First-principles data

At the HSE06 hybrid DFT level, CaGeF6 [Fm-3m] shows a volume of 16.7 Å³/atom.
According to DFT (PBEsol), Al4ScSb5 [I-4] has a volume of 30.3 Å³/atom.
At the r2SCAN meta-GGA level, TaLaCa2O6 [R-3] (at 5 GPa) shows a volume of 14.0 Å³/atom.
At the HSE06 hybrid DFT level, LiAg2SbS4 [I-4] (+1% uniaxial strain along [110]) shows a lattice constant a of 5.825 Å, a lattice constant c of 11.15 Å, a density of 4.151 g/cm³, a mean distance to the nearest neighbour of 2.421 Å, a shortest distance from Sb to its first shell of neighbours of 2.354 Å and a longest distance from Sb to its first shell of neighbours of 2.354 Å.
At the HSE06 hybrid DFT level, YLiSe2 [I41/amd] (remark: without LO-TO splitting) shows a highest zone-center phonon of 194 cm-1.
According to DFT (PBEsol), CaInVF6 [P312] has a volume of 17.4 Å³/atom.
According to MS2, CaRbCsCl4 [I4mm] ((001) in-plane biaxial strain of -2.4%) has an energy relative to the unstrained cell of 6.008 meV/atom and a mean in-plane stress, positive in tension of -1.285 GPa.
At the r2SCAN meta-GGA level, Mn4NbTi [F-43m] (remark: doubtful) shows a volume of 13.4 Å³/atom.
According to SevenNet-l3i5 (machine-learned potential), Mg4RhCu [P4/mmm] has an elastic constant C44 of 40.35 GPa, a Poisson's ratio (Hill average) of 0.347, a longitudinal speed of sound in a polycrystal of 4.696 km/s, a transverse speed of sound in a polycrystal of 2.274 km/s and an elastic Debye temperature of 293.9 K.
According to HSE12, ordered Sn0.25Si0.75 [P2/m] has a computed smallest direct gap of 0.823 eV.
According to HISS, AlCu3S4 [I-42m] (+2.25% strain along the [001] axis, no transverse cell relaxation) has a computed band gap of 0.00 eV.
Measurements on unstrained PdO (P42/mmc) find a band gap of 1.0 eV. At the LAK level, palladinite (PdO) (+3% strain along the [001] axis, no transverse cell relaxation) shows a computed band gap of 0.00 eV.